First-principles data

r2SCAN run on YNi6Ga6 (Immm) finished: bulk modulus = 150 GPa
r²SCAN+rVV10 run on Y3RuBi (P2_1/m, no. 11) finished: mean Bader basin volume (Y) = 19.5 Å³, mean Bader basin volume (Ru) = 30.1 Å³, mean Bader basin volume (Bi) = 47.0 Å³
r2SCAN run on Cr3RuRh2 (P4/mmm, no. 123) finished: nearest neighbours (Cr–Rh) = 2.65 Å, nearest neighbours (Cr–Ru) = 2.65 Å
r2SCAN run on LuFe2Si2 (I4/mmm, no. 139) finished: wavelength (dip in reflectance) = 430 nm, reflectance (dip in reflectance) = 38 %
r2SCAN run on La6IrIn2 (P-62m, no. 189) finished: states at Fermi level with spin-orbit coupling = 1.08 per eV per atom
r2SCAN run on Ba2Zn4SnSi3 (P-4m2) finished: interband ε2 (0.5 eV) = 42, interband ε2 (0.75 eV) = 29, interband ε2 (1 eV) = 14, interband ε2 (1.25 eV) = 9.3, interband ε2 (1.5 eV) = 9.9, interband ε2 (2 eV) = 19
r2SCAN run on EuZrS3 (Pnma, no. 62) finished: nearest neighbours (Zr–S) = 2.54 Å, nearest neighbours (Eu–S) = 2.89 Å
r2SCAN run on LaNiAl (Pnma, no. 62) finished: nearest neighbours (Ni–Al) = 2.45 Å, nearest neighbours (La–Ni) = 2.72 Å
r2SCAN run on Ba2PdCu3Sb4 (P-4m2, no. 115), Mössbauer hyperfine parameters of 121Sb finished: mean isomer shift against InSb = 0.04 mm/s
r2SCAN run on Ni5ZnS (P4/mmm, no. 123) finished: states at the Fermi level per eV per atom of its element (Ni 3d) = 0.29, states at the Fermi level per eV per atom of its element (Zn 3d) = 0.002, states at the Fermi level per eV per atom of its element (S 3p) = 0.17
r²SCAN with spin–orbit coupling run on CsLaCdS3 (Cmcm, no. 63) finished: valence spin splitting = 0.00 meV, valence spin splitting coefficient α = 0.00 eV Å, conduction spin splitting = 0.00 meV, conduction spin splitting coefficient α = 0.00 eV Å
HSE06 run on C16H19OP (Pc) finished: calculated band gap = 4.97 eV
r²SCAN+rVV10 run on In3SnBi4 (C2/m, no. 12) finished: field gradient Vzz (Sn) = -3.93 ×10²¹ V/m², field gradient's asymmetry (Sn) = 0.41
r2SCAN run on ZrTiAs2 (P-6m2, no. 187) finished: plasma frequency = 2.44 eV, rms Fermi velocity = 3.17 ×10⁵ m/s, resistivity times mean free path = 28.1 ×10⁻¹⁶ Ω m², lowest plasma frequency = 1.88 eV, highest plasma frequency = 2.67 eV, resistivity times mean free path along best axis = 24.5 ×10⁻¹⁶ Ω m²
r2SCAN run on Rh3Se2 (C2/c, no. 15) finished: mean Bader basin volume (Rh) = 15.5 Å³, mean Bader basin volume (Se) = 17.1 Å³
r²SCAN+U+rVV10 run on Tl3MnCl5 (I4/mcm, no. 140) finished: electrons per atom (filled shells, Tl 6s) = 1.9, band centre from the valence band top (filled shells, Tl 6s) = -3.34 eV, electrons per atom (filled shells, Tl 6p) = 0.8, electrons per atom (filled shells, Mn 3d) = 5.2, band centre from the valence band top (filled shells, Mn 3d) = -3.02 eV, electrons per atom (filled shells, Cl 3p) = 5.5
r²SCAN+rVV10 run on C5H8N12O5 (P-1) finished: energy above hull = 467 meV/atom, cohesive energy = 4.38 eV/atom, density = 1.87 g/cm³
r2SCAN run on Y2PdCu (P4/mmm, no. 123) finished: states at the Fermi level per eV per atom of its element (Y 4d) = 0.83, states at the Fermi level per eV per atom of its element (Pd 4d) = 0.19, states at the Fermi level per eV per atom of its element (Cu 3d) = 0.13
r2SCAN run on MgMnSi (P4/nmm, no. 129) finished: bulk modulus = 71 GPa
r2SCAN run on V4AuSnC2 (P-6m2, no. 187) finished: resistivity times mean free path along worst axis = 39.4 ×10⁻¹⁶ Ω m²
r2SCAN run on Sr2Sc2Sn2O (I4/mmm, no. 139) finished: permittivity at 633 nm (ε1) = 8.0, permittivity at 633 nm (ε2) = 12
r2SCAN run on ScMgCo4B4 (P4/mmm, no. 123) finished: states at the Fermi level = 0.45 per eV per atom
r2SCAN run on Ba7Sn3O2 (Cmmm) finished: mean Bader charge (Ba) = 1.20 e, mean Bader charge (Sn) = -1.82 e, mean Bader charge (O) = -1.49 e
r2SCAN run on MoMnGaN (P-3m1, no. 164) finished: volume = 12.2 Å³ per atom